Calculated properties

At the r2SCAN level, Cu2CdSnSeS3 (Cm, #8) shows a lattice thermal conductivity along a at 300 K by the Boltzmann equation in r2SCAN of 5.66 W/(m K), a lattice thermal conductivity along b at 300 K by the Boltzmann equation in r2SCAN of 5.65 W/(m K), a lattice thermal conductivity along c at 300 K by the Boltzmann equation in r2SCAN of 4.97 W/(m K), a free path beyond which half of the heat is carried at 300 K by the Boltzmann equation in r2SCAN of 183.6 nm, a mean lattice thermal conductivity with one isotope of each element at 300 K by the Boltzmann equation in r2SCAN of 5.41 W/(m K) and a share of the heat-carrying phonons' scattering that is by four-phonon collisions at 300 K by the Boltzmann equation in r2SCAN of 19.0 %.
At the r2SCAN level, SrAlSiN3 (P2_1, #4) shows a lattice thermal conductivity along a at 300 K by the Boltzmann equation in r2SCAN of 19.17 W/(m K), a lattice thermal conductivity along b at 300 K by the Boltzmann equation in r2SCAN of 19.03 W/(m K), a lattice thermal conductivity along c at 300 K by the Boltzmann equation in r2SCAN of 17.88 W/(m K), a free path beyond which half of the heat is carried at 300 K by the Boltzmann equation in r2SCAN of 238.5 nm, a mean lattice thermal conductivity with one isotope of each element at 300 K by the Boltzmann equation in r2SCAN of 18.40 W/(m K) and a share of the heat-carrying phonons' scattering that is by four-phonon collisions at 300 K by the Boltzmann equation in r2SCAN of 4.4 %.